Calculated properties

| compound | system | method | remark | smallest-magnitude principal value of the ¹¹⁵In hyperfine tensor [MHz] | indium-115 hyperfine tensor eigenvalue with the second-largest absolute value [MHz] | ¹¹⁵In HFC tensor principal value of greatest magnitude [MHz] |
|---|---|---|---|---|---|---|
| cubic In<sub>2</sub>O<sub>3</sub> | Ag on the In site, charge +1, spin 1/2, on the In site with 6 O at a mean 2.18 Å, about Ci symmetry, nucleus: In with 6 O at 2.13 to 2.22 Å, 3.87 Å from the atom with the most spin, mean of 2 alike | HSE06 | the isotropic part lacks core polarization | -52.5 | -58.6 | -59.2 |